First-principles data

| crystal | space group | system | method | remark | result | observed |
|---|---|---|---|---|---|---|
| monoclinic Hf2Zr2CN3 | C2/m | (2+2) SL | PBEsol | - | DOS within ~0.4 eV of EF 0.276 states/eV per atom | - |
| monoclinic PdPtGeSi | Pm | (1+1) SL | PBEsol | - | DOS within ~0.4 eV of EF 0.281 states/eV per atom | - |
| Ni2SeS | R3m | 2 + 2 superlattice | r2SCAN | - | DOS within ~0.4 eV of EF 0.527 states/eV per atom | - |
| tetragonal PdPt | P4/nmm | (2+2) SL | PBEsol | doubtful | DOS within ~0.4 eV of EF 1.543 states/eV per atom | - |
| fcc Ag | - | - | r2SCAN+rVV10 | - | DOS within ~0.4 eV of EF 0.253 states/eV per atom; orientationally averaged unscreened plasma frequency 9.369 eV; orientation-averaged ρλ product 8.457 10⁻¹⁶ Ω m² | plasma energy 9 eV |
| Pt | P63/mmc | - | PBEsol | - | DOS within ~0.4 eV of EF 1.598 states/eV per atom | - |
| hexagonal TiMoN2 | P-6m2 | - | PW91 | - | DOS within ~0.4 eV of EF 0.341 states/eV per atom | - |
| trigonal Ag2Cu4SnAu | P3m1 | (1+1) SL | PBEsol | - | DOS within ~0.4 eV of EF 0.320 states/eV per atom | - |